Within r2SCAN, Ca1 Ge1 In1 [#194] is found to have a unit-cell edge length a of 4.460 Å and a unit-cell parameter c of 17.64 Å.
Within r2SCAN+D3(BJ), I2 O1 Th1 [#160] is found to have a unit-cell edge length a of 4.034 Å and a unit-cell parameter c of 24.66 Å.
InCrBF6 [P1] was studied in PBEsol, where its unit-cell edge length a equals 4.809 Å, its theoretical density equals 3.287 g cm⁻³, its avg. NN distance r_NN equals 1.663 Å and its mean bond length at the In site for 2-fold coordination equals 2.272 Å.
Ni1 Pd1 Sn1 [#11] was studied in r2SCAN, where its unit-cell edge length a equals 3.936 Å, its b-axis length equals 3.764 Å, its unit-cell parameter c equals 6.402 Å, its theoretical density equals 10.06 g cm⁻³, its avg. NN distance r_NN equals 2.603 Å and its conventional unit cell angle β equals 98.94 degrees.
Oxygen-site arsenic in Hf2 N2 O1 [#139] (1 in 5) was studied in r2SCAN, where its unit-cell edge length a equals 3.966 Å, its unit-cell parameter c equals 11.22 Å, its avg. dopant–NN distance (2 neighbors) equals 2.479 Å and its change in average atomic volume equals 2.972 %.
Within r2SCAN, strontium-site scandium in β-strontium hafnium sulfide (1 in 8) is found to have a unit-cell edge length a of 7.068 Å, a b-axis length of 9.681 Å, a unit-cell parameter c of 6.671 Å, an avg. dopant–NN distance (8 neighbors) of 2.916 Å and a change in average atomic volume of -2.007 %.
Within PBEsol, IrNi6Cu [P4/mmm] is found to have a unit-cell edge length a of 3.545 Å and a unit-cell parameter c of 6.985 Å.
C8 Si5 Ta3 [#6] was studied in r2SCAN, where its unit-cell edge length a equals 5.701 Å, its b-axis length equals 3.177 Å and its unit-cell parameter c equals 10.46 Å.
Vanadium-site tin (site 2 of 2) in Hf1 Mo1 O10 V2 [#31] (1 in 4) was studied in r2SCAN, where its unit-cell edge length a equals 5.494 Å, its b-axis length equals 12.01 Å, its unit-cell parameter c equals 7.087 Å, its avg. dopant–NN distance (4 neighbors) equals 1.933 Å and its change in average atomic volume equals -0.543 %.
Within PBEsol, a thin (112̄0)-oriented layer of As2 Pt1 Y2 (about 8 Å thick (on the ordered crystal's own axes)) is found to have a unit-cell edge length a of 7.350 Å, a b-axis length of 13.67 Å, an avg. NN distance r_NN of 2.679 Å and a separation of the outermost nuclei along the surface normal of 6.844 Å.
Within HSE06, Br2 Cl2 Cs2 Pt1 [#25] is found to have a unit-cell edge length a of 4.865 Å, a b-axis length of 7.691 Å and a unit-cell parameter c of 7.688 Å.
Ga substituting for In (next to 3 As and 1 P) in In2Al4P3As3 [P3m1] (1 in 8) was studied in r2SCAN, where its unit-cell edge length a equals 4.019 Å, its unit-cell parameter c equals 19.87 Å, its avg. dopant–NN distance (4 neighbors) equals 2.419 Å and its change in average atomic volume equals -0.961 %.